We ran PBE on Sn4Ge3C in P-43m and found that its E_f is 0.4 eV/atom.
We ran SevenNet-0 (machine-learned potential) on the (111) surface of L12 LaPd3 in Pm-3m (7.3 Å film) and found that its surface energy γ is 0.9 J m-2.
When a neutral Sn vacancy (8-fold site) in Sn2GeSiO8 in I-4 (24-atom cell, from the pure elements) is calculated with SCAN (remark: doubtful: it includes the strain energy of another functional's geometry), the defect formation energy is 11.9 eV.
When a vanadium-on-Mo substitution in C15 ZrMo₂ in Fd-3m (1 out of 16) is calculated with PBEsol, the ΔE_sub is 0.0 eV.